First-principles data

| Crystal | Symmetry | Theory | Volumetric mass density [g/cm3] | Mean NN distance [Å] | a-axis lattice constant [Å] | Unit-cell edge length b [Å] | Cell parameter along the c axis [Å] | Cell angle beta (conventional cell) [°] |
|---|---|---|---|---|---|---|---|---|
| PbSr₄O₅ | C2/m | DFT (r2SCAN) | 6.105 | 2.570 | 12.15 | 3.662 | 8.969 | 119.6 |